Calculated properties

Within r²SCAN, Ni3CoMn3Mg (P4/nmm) is found to have a bulk modulus of 151 GPa.